Calculated properties

crystal & space group & case & theory & remark & ΔE$_{sub}$ [eV] \\
\hline
NaLa$_2$FeO$_6$ & R$\bar{3}$, no. 148 & Mn$_{Fe}$ center, 1 of 4 replaced & vdW-DF-cx & doubtful: it includes the strain energy of another functional's geometry & -0.74 \\
Zr$_3$GeO$_8$ & I$\bar{4}$2m, no. 121 & Se$_{Ge}$ center, 1 of 4 replaced & HSE06 & - & 5.07 \\